{"compound": "PtSnSe", "space_group": "P2_13", "method": "PET-OMat-S (machine-learned potential)", "formation energy [eV/atom]": -0.55}